First-principles data

Compound & Space group & System & Theory & Result \\
\hline
BaPbF6 & R-3m & neutral F vacancy, 24-atom cell & TASK & net spin moment of the cell 0.998 μB; largest spin moment on one atom 0.338 μB \\
YNbSn & P4/nmm, No. 129 & - & SCAN+rVV10 & density of states within about 0.4 eV of the Fermi level 0.766 states/eV per atom \\
Ge₉C(010) & Cm, No. 8 & 3.9 Å thick & DFT (r2SCAN) & density of states within about 0.2 eV of the Fermi level 0.153 states/eV per atom \\
MoRu₇(11-20) & P-6m2, No. 187 & 6.8 Å thick & MVS & density of states within about 0.2 eV of the Fermi level 1.315 states/eV per atom \\